Calculated properties

## ScAg2AsS4 in P2/m
DFT-PBEsol results
incompressibility: 87 GPa

## KMgBiCl6 in P312, at 3 GPa
DFT-PBEsol results
calculated smallest direct gap: 3.864 eV

## CrTi5HfN7 in R3m
DFT-r2SCAN results
net spin moment: 0.2 Bohr magnetons per atom

## Cu₂MnCl₄ in I4̄, no. 82
DFT-PBEsol results
net spin moment: 0.7 Bohr magnetons per atom

## Pb₅CdSe₃Te₃ in P3m1, no. 156, -1.5% (112̄0) biaxial strain
DFT-PBEsol results
directionally averaged hole effective mass (harmonic mean): 0.160 m0
total energy per atom referenced to zero strain: 3.543 meV atom⁻¹
average of the two in-plane principal stresses (tension taken as positive): -1.258 GPa

## moganite (silica), -1.6% (010) biaxial strain
DFT-HSE06 results
calculated E_g: 7.9 eV
experimental value: unstrained SiO2 (phase not stated): band gap 9.0 eV (300 K)

## CuAuInSn₂ in P3m1, no. 156
DFT-PBEsol results
volume per atom: 22 Å³ per atom

## CuTa2O6 in P42/mnm, -3% uniaxial strain along [110]
DFT-PBEsol results
largest atomic spin magnetic moment: 0.673 Bohr magnetons
total energy per atom referenced to zero strain: 8.414 meV atom⁻¹
uniaxial stress (+ tensile, − compressive): -7.382 GPa

## Hf₃SSe₅ in P31m, no. 157
HSE06+D3(BJ) results
calculated smallest direct gap: 2.097 eV

## HfTa2W8 in C2/m
HSEsol results
volume per atom: 16 Å³ per atom

## LiVTe₂ in P6₃/mmc, no. 194
PBEsol+DMFT results
highest long-lived on-site d-electron moment in the paramagnetic (PM) phase: 0.721 Bohr magnetons
largest unscreened (instantaneous) d-shell local moment: 2.176 Bohr magnetons

## V₂Sn in I4/mmm, no. 139, +4.5% (001) biaxial strain
PET-MAD-S 1.6 (machine-learned potential) results
volume per atom: 16 Å³ per atom

## RuNi₃Al₄ in P4/mmm, no. 123
DFT-r2SCAN results
DOS within ~0.2 eV of E_F: 0.343 states/eV per atom

## Mg₃NbAu₄ in P4/mmm, no. 123, +2% (001) biaxial strain
MS-PBEl results
remark: doubtful: the k-mesh, or the interpolation on it, may be too coarse
DOS within ~0.2 eV of E_F: 0.400 states/eV per atom

## MgPbSSe in P6̄m2, no. 187, +1.6% (0001) biaxial strain
DFT-PBEsol results
a-axis lattice constant: 3.982 angstrom
c-axis length: 13.70 angstrom
density ρ: 6.050 g/cc
average nearest-neighbor distance: 2.817 angstrom
smallest first-neighbour distance of selenium: 2.741 angstrom
maximum first-shell bond length around selenium: 3.058 angstrom

## MnRhCoSi in F4̄3m, no. 216, -1% (001) biaxial strain
WC results
net spin moment: 1.2 Bohr magnetons per atom